Calculated properties

1. LuRhCo (Imma): DFT (PBEsol) atomic volume 15.3 Å³ per atom
2. rock-salt ScS (Fm-3m), -0.75% biaxial strain in the (110) plane: PET-OMAD-S (machine-learned potential) elastic strain energy 1.178 meV atom⁻¹, avg. in-plane stress (+ = tension) -1.501 GPa
3. ordered W₀.₅Mo₀.₅ (Cmme), (001) in-plane biaxial strain of -1.6%: DFT (PBEsol) (remark: without LO-TO splitting) ω_max(Γ) 255 cm^-1
4. Ru₃YSi₂ (P6/mmm), (0001) in-plane biaxial strain of -3%: r2SCAN+rVV10 (remark: doubtful: the k-mesh, or the interpolation on it, may be too coarse) near-Fermi-level density of states (DOS, window half-width ≈ 0.2 eV) 0.836 states/eV per atom
5. Ir₂Fe₂Li₅O₁₀ (C2): PBE+U a-axis length 5.129 Å, lattice constant b 15.25 Å, cell length c 5.132 Å, cell angle beta (conventional cell) 108.7 °
6. InLuLi₂O₄ (I4̄m2): DFT (PBE) (remark: without LO-TO splitting) ω_max(Γ) 522 cm^-1
7. H2CdO2, sheet, +2% biaxial strain in its plane: PET-OMat-S (machine-learned potential) (remark: without LO-TO splitting) ω_max(Γ) 3778 cm^-1
8. InCoNa₂F₇ (Ima2): PBE+U atomic volume 14.2 Å³ per atom
9. CaSn3O4, sheet, +1% biaxial strain in its plane: HSE06@PBE (remark: doubtful) electron affinity (EA) 3.00 eV
10. wurtzite AlP (P6₃mc), at 0.5 GPa: MACE-MPA-0 (machine-learned potential) atomic volume 20.7 Å³ per atom
11. HfTi2Ta2N5 (R3m): DFT (PBE) enthalpy of formation -1.38 eV/atom
12. ordered Hf₀.₅Zr₀.₅O₂ (Pc), under uniaxial strain of +1% in the [100] direction: PBE0@PBE calculated band gap Eg 6.42 eV